DFT results

Task: estimate the r²SCAN shifted to the HSE06 gap result for SrCa2(TeO3)3 (space group P21).
Answer: direct-transition absorption onset at α = 1 × 10⁴ cm⁻¹ 4.82 eV, calculated optical absorption onset relative to Eg 0.21 eV, direct-transition absorption onset at α = 10 × 10⁴ cm⁻¹ 4.99 eV, absorption coefficient at 589 nm from direct transitions 0.00 per μm and maximum theoretical PV efficiency for a 0.5-micrometer-thick absorber (direct absorption only) 0.0 %

Task: estimate the r²SCAN+rVV10 result for SrZnSb (space group C2/m).
Answer: bulk modulus B0 43 GPa

Q: What does r²SCAN shifted to the HSE06 gap give for RbCu(CO3)2 (space group R-3)?
A: The calculated optical absorption onset relative to Eg is 0.04 eV, the direct-transition absorption onset at α = 10 × 10⁴ cm⁻¹ is 2.09 eV and the maximum theoretical PV efficiency for a 0.5-micrometer-thick absorber (direct absorption only) is 20.6 %.

Task: estimate the HSE result for YPu₂I₆ (space group C2/m).
Answer: calculated E_gap 0.00 eV

Task: estimate the r²SCAN result for AuIn₅S₈ (space group F4̄3m).
Answer: Au-site Vzz 0.00 ×10²¹ V/m²

Q: What does r²SCAN give for TbMgCo4 (space group F-43m)?
A: The average Bader volume of Tb is 15.9 Å³, the average Bader volume of Mg is 5.9 Å³ and the average Bader volume of Co is 16.1 Å³.

Q: What does HSE give for MgHgS2 (space group I-42d)?
A: The calculated smallest direct gap is 2.26 eV, the calculated band gap with SOC is 2.25 eV and the calculated minimum direct band gap with spin-orbit coupling is 2.25 eV.

Q: What does r²SCAN give for LaRuGa5 (space group P4/mmm)?
A: The C_abs/V of a small sphere in water (400–700 nm) is 15 μm²/μm³ and the C_abs/V of a small sphere in water (700–1350 nm) is 5.5 μm²/μm³.